Simulation summary

At the r²SCAN on HSE06 geometries level, P replacing O in cubic indium sesquioxide (charge +2, spin 1/2, about C1 symmetry, nucleus: In with 6 O at 2.10 to 2.26 Å, 3.26 Å from the atom with the most spin) (remark: this charge is never the stable one; the isotropic part lacks core polarization) shows an isotropic ¹¹⁵In hyperfine coupling a of 44.8 MHz and an axial ¹¹⁵In hyperfine coupling b (A∥ = a + 2b) of 3.41 MHz.